1. SrCo₂P₂ (I4/mmm), neutral antisite P on the Co sublattice (PCo), 25-atom cell: DFT (PBE) density of states within about 0.4 eV of the Fermi level 0.640 states/eV per atom
2. ZrMo₂ (I4₁/amd), neutral antisite Zr on the Mo sublattice (ZrMo), under -0.8% of biaxial strain in the (001) plane, 24-atom cell: DFT-LDA density of states within about 0.4 eV of the Fermi level 0.695 states/eV per atom